We ran DFT (r2SCAN) on Co8Mn (space group I4/mmm, #139) and found that its field gradient Vzz (Mn) is -0.07 ×10²¹ V/m², its field gradient's asymmetry (Mn) is 0.00, its quadrupole coupling size (Mn) is 0.544 MHz and its highest NQR line (Mn) is 0.163 MHz.

When TaFeNi2 (space group P4/mmm) is calculated with DFT (r2SCAN), the nearest neighbours (Ni–Ni) is 2.57 Å and the nearest neighbours (Ta–Fe) is 2.57 Å.

We ran DFT (r2SCAN) on Tl2U2O7 (space group C2/m) and found that its calculated least direct gap with spin-orbit coupling is 1.27 eV.

When GaScCa2S5 (space group Cmc2_1, #36) is calculated with DFT (r2SCAN), the mean electron mass is 0.64 m_e.

When La3IrIn (space group P21/m) is calculated with DFT (r2SCAN), the unscreened plasma energy of free electrons is 2.36 eV, the least unscreened plasma energy over polarisations is 2.02 eV, the lowest plasmon is 11.55 eV, the plasmonic quality −ε1/ε2 at 633 nm is 0.06, the sunlight absorbed by an opaque piece is 45 % and the daylight through a 10 nm film is 27 %.

When Na3Ni3AsO8 (space group P-1) is calculated with r²SCAN+U, the magnetisation is 0.29 T.

We ran DFT (r2SCAN) on Lu3Pd5 (space group Cmcm) and found that its nearest neighbours (Lu–Pd) is 2.74 Å and its nearest neighbours (Pd–Pd) is 2.77 Å.

We ran r²SCAN shifted to the HSE06 gap on PuScRa2O6 (space group Fm-3m, #225) and found that its onset of direct absorption at 10 per μm is 4.00 eV, its direct absorption at 589 nm is 0.00 per μm and its efficiency of an ideal solar cell 0.5 μm thick by direct absorption is 2.9 %.

We ran DFT (r2SCAN) on Nd3Ir4Sn13 (space group Pm-3n) and found that its states at the Fermi level is 0.34 per eV per atom.

When Y6Zn5Sn (space group Cmmm) is calculated with DFT (r2SCAN), the volume is 23.4 Å³/atom.

When C8H12B2N4O5 (space group P2_12_12, #18) is calculated with r²SCAN+rVV10, the hole mass (along b) is 1.2 m_e, the hole mass (along a) is 3.3 m_e and the hole mass (along c) is 38 m_e.

When TiFe2Si (space group P4/mmm, #123) is calculated with DFT (r2SCAN), the colour CIELAB (L*) is 78, the colour CIELAB (a*) is 1, the colour CIELAB (b*) is -5 and the colour CIELAB (C*) is 5.

When LiZr2(AsO4)3 (space group R-3c) is calculated with DFT (r2SCAN), the bulk over shear modulus is 1.98, the longitudinal sound speed is 5.71 km/s, the transverse sound speed is 3.14 km/s, the mean sound speed is 3.50 km/s, the Debye temperature is 422 K and the minimum lattice thermal conductivity is 1.1 W/(m K).

When Ti6Sn2S (space group P-62m) is calculated with DFT (r2SCAN), the bulk modulus is 129 GPa.

When NbSiP (space group I4/mmm) is calculated with DFT (r2SCAN), the mean Bader charge (Nb) is 1.20 e, the mean Bader charge (Si) is -0.38 e and the mean Bader charge (P) is -0.82 e.

We ran DFT (r2SCAN) on Zn11CuNb (space group C2/m, #12) and found that its quadrupole coupling size (Cu) is 7.45 MHz and its highest NQR line (Cu) is 4.02 MHz.

When Sn3Zr5Sb (space group P6_3/mcm, #193) is calculated with DFT (r2SCAN), the states at the Fermi level is 0.40 per eV per atom.

We ran DFT (r2SCAN) on Ni6MgGe6 (space group P6/mmm, #191) and found that its interband ε2 (0.5 eV) is 73, its interband ε2 (0.75 eV) is 53, its interband ε2 (1 eV) is 30, its interband ε2 (1.25 eV) is 25, its interband ε2 (1.5 eV) is 29 and its interband ε2 (2 eV) is 20.

When Ag3Au6Ga (space group P21/m) is calculated with DFT (r2SCAN), the volume is 17.4 Å³/atom.

We ran r²SCAN + SOC on K2AsHF6 (space group P1, #1) and found that its r2SCAN gap with the coupling is 5.45 eV.

We ran DFT (r2SCAN) on BaCuGa6 (space group P4/mmm) and found that its shear modulus is 39.8 GPa, its Young's modulus is 99.2 GPa, its Poisson ratio is 0.25, its density is 6.52 g/cm³, its hydrostatic bulk modulus is 64.6 GPa and its universal anisotropy index is 0.10.

When K2Zn(SO4)2·6H2O Tutton salt is calculated with DFT (r2SCAN), the electrons per atom (filled shells, S 3p) is 1.2, the band centre from the valence band top (filled shells, S 3p) is -5.60 eV, the electrons per atom (filled shells, O 2p) is 5.0 and the band centre from the valence band top (filled shells, O 2p) is -2.98 eV.

We ran DFT (r2SCAN) on PdBa4Si3 (space group Pmm2, #25) and found that its interband ε2 (3 eV) is 12 and its interband ε2 (5 eV) is 5.3.

We ran hybrid DFT (HSE06) on Ba2CoPdN (space group P4/mmm) and found that its calculated band gap is 0.00 eV.

When NpBa2CsI8 (space group P2/m, #10) is calculated with r²SCAN+U, the sizes of spin moments (with spin-orbit coupling, Np) is 3.74 μB and the net spin moment (with spin-orbit coupling) is 3.89 μB per formula unit.

When BaAg2SiTeSe3 (space group Cm) is calculated with r²SCAN+rVV10, the calculated least direct gap is 1.06 eV and the calculated band gap with spin-orbit coupling is 0.69 eV.

When SnPd2Y2 (space group Immm, #71) is calculated with DFT (r2SCAN), the states at the Fermi level is 0.35 per eV per atom.

When NpSr2K3O6 (space group C2/m, #12) is calculated with hybrid DFT (HSE06), the calculated least direct gap is 3.23 eV.

When Pb5Ga3F19 (space group I4cm) is calculated with r²SCAN shifted to the HSE06 gap, the refractive index at long wavelengths is 1.68, the electronic permittivity is 2.83, the refractive index at 589 nm is 1.70, the birefringence at long wavelengths is 0.020, the birefringence at 589 nm is 0.021 and the Abbe number is 47.

We ran DFT (r2SCAN) on CrRuIrGa (space group F-43m) and found that its energy above hull is 0.0 meV/atom, its cohesive energy is 5.33 eV/atom, its density is 12.8 g/cm³ and its formation energy with spin-orbit coupling is -0.382 eV/atom.

We ran r²SCAN+U on SnMo(PO4)2 (space group C2/m) and found that its hole mass (at 11° from c) is 2.2 m_e, its hole mass (along b) is 3.8 m_e and its hole mass (at 11° from the normal to the bc plane) is 4.9 m_e.

We ran DFT (r2SCAN) on ZnNbTi4 (space group C2/m, #12) and found that its net moment is 0.00 μB/atom.